Within DFT (PBEsol), CsIrS2 (space group R3m) is found to have a ΔE$_f$ of -0.74 eV per atom.
CeRu4Sb12 (space group Im-3) was studied in DFT (PBEsol), where its ΔE$_f$ equals -0.35 eV per atom.
Within DFT (LDA), Ti2Cr (space group I4/mmm) is found to have a ΔE$_f$ of 0.04 eV per atom.
orthorhombic PbSnSe$_3$ (space group #38) was studied in DFT (r2SCAN) (remark: doubtful: the cells may differ in a second way, such as a distortion that only some of them made, so their differences needn't come from the stated change), where its ΔE$_f$ equals -0.30 eV per atom.
orthorhombic cadmium tin phosphide (space group #38) was studied in DFT (PBEsol) (remark: doubtful: it relaxed to a cell whose proportions differ from the given one's by over 8%), where its ΔE$_f$ equals -0.01 eV per atom. When CdSnP2 (I-42d) is measured, the formation enthalpy is -89.8 kJ/mol.
Within SevenNet-0 (machine-learned potential), Sc2BiSbO6 (space group R3) is found to have a ΔE$_f$ of -2.42 eV per atom.
Within DFT (LDA), monoclinic CdSnBe$_2$Te$_4$ (space group #5) is found to have a ΔE$_f$ of -0.20 eV per atom.
tetragonal Cd$_3$PtAu$_2$ (space group #123) was studied in hybrid DFT (HSE06) (remark: doubtful: it includes the strain energy of another functional's geometry), where its ΔE$_f$ equals -0.26 eV per atom.